{"compound": "Mo3Se12W", "space_group": "R-3, no. 148", "method": "PET-OMAD-S (machine-learned potential)", "isotropic shear modulus μ (Hill approximation) [GPa]": 47.79, "aggregate Young's modulus Y (VRH) [GPa]": 118.2, "highest zone-center phonon frequency of the computed cell [1/cm]": 262.2, "enthalpy of mixing ΔH_mix from the Im-3 end members WSe3 and MoSe3 [meV per atom]": 0.403, "Poisson's ratio from the Hill-averaged bulk and shear moduli": 0.237, "longitudinal acoustic velocity (polycrystalline average) [km s⁻¹]": 4.487}
{"compound": "Ag2BaMgSi", "space_group": "I-4m2, no. 119", "system": "in the unit cell of BaMgAg2Al", "method": "DFT (r2SCAN)", "lowest zone-centre optic mode frequency (negative when imaginary) [1/cm]": 59.28}
{"compound": "F2SeTeY2", "space_group": "C2/m, no. 12", "system": "+1% biaxial strain parallel to (010)", "method": "DD-RSH-CAM", "calculated bandgap energy [eV]": 1.87}
{"compound": "indium bismuthide", "space_group": "P6_3mc, no. 186", "method": "r2SCAN+D3(BJ)", "N(E) within ~0.2 eV of EF [states/eV per atom]": 0.041, "total energy with respect to the P4/nmm structure [meV per atom]": -16.35}